Calculated properties

According to DFT-r2SCAN, Ca5Lu2O8 in Immm has a bulk modulus of 114 GPa.
At the an optimally tuned hybrid (PBE-based) level, Sr<sub>2</sub>B<sub>5</sub>O<sub>9</sub>(OH)·H<sub>2</sub>O in P1 shows a tuned share of exact exchange at short range of 39.5 % and a spread of the Wannier function that it's tuned on of 0.96 Å².
At the DFT-r2SCAN level, the (001) surface of SrMo2Si2C in P4/mmm shows an adsorption energy of whole H2 in r2SCAN of -0.13 eV.
At the r2SCAN+rVV10 level, Cd<sub>8</sub>Hg<sub>2</sub>LiRuS<sub>12</sub> in P1 shows a density of 5.15 g/cm³, an energy above competing phases of 139 meV/atom and a cohesive energy of 2.99 eV/atom.
At the r2SCAN, against HSE06's band edges level, interstitial H in YAlO3 in Pnma shows a defect's donor level, below the conduction-band bottom of 2.72 eV, a defect's acceptor level, above the valence-band top of 4.64 eV, a defect's deepest level, from the nearer band edge of 2.72 eV and a formation energy of interstitial H⁺ at the valence-band top, from H2 gas of -1.19 eV.
At the DFT-r2SCAN level, the (102) surface of Be2BPN4 in I-4 (remark: may be polar) shows a surface energy of 2.8 J/m².
According to DFT-r2SCAN, Ir<sub>3</sub>NbZn<sub>2</sub> in P-3m1 has a formation energy of -0.4 eV per atom.
At the DFT-r2SCAN level, C<sub>4</sub>HfWZr<sub>2</sub> in P6<sub>3</sub>mc shows a volume of 12 Å³ per atom.
According to the study of doping limits (r2SCAN, against HSE06's band edges), CuInMo<sub>2</sub>O<sub>8</sub> in C2/c has a n-type doping limit below the conduction-band bottom of 0.53 eV and a p-type doping limit above the valence-band top of 0.10 eV.
At the DFT-HSE06 level, Al<sub>7</sub>BO<sub>28</sub>TiV<sub>7</sub> in P1 shows a formation energy of -2.8 eV per atom.
At the DFT-HSE06 level, AlF<sub>3</sub>KO<sub>3</sub>Ta in Ima2 shows a computed least direct gap of 6.56 eV.
At the DFT-r2SCAN level, KN<sub>5</sub>OSr<sub>2</sub>Ti<sub>3</sub> in P4/nmm shows a bulk modulus of 111 GPa.